Calculated properties

Au3CuIr4Ni2Pt6 (space group P1), fixed Co4Pt6Ni2CuAu3 cell | PBEsol+DMFT | largest paramagnetic-state d-shell local moment at long times 0.174 Bohr magnetons | maximum instantaneous local moment of a d shell 1.040 Bohr magnetons | quasiparticle mass enhancement 1.110
CeZnIn (space group P63/mmc), +2.25% biaxial strain in the (11-20) plane | PBEsol+SOC | DOS near EF (about ±0.2 eV) 2.534 states/eV per atom | highest spin magnetic moment among all atomic sites 0.656 Bohr magnetons | max. abs. orbital moment on a single atom 0.467 Bohr magnetons
BeMg3S4 (space group I-42m) | DFT (PBEsol) | elastic stiffness constant C13 56.96 GPa | elastic stiffness constant C33 83.33 GPa | elastic stiffness constant C44 35.23 GPa | Hill-averaged Poisson ratio 0.335 | longitudinal sound velocity vl (polycrystalline) 6.777 km/s | polycrystalline transverse sound velocity 3.379 km/s
CuF6Pb (space group P3) | r2SCAN meta-GGA | atomic volume 13.8 Å³/atom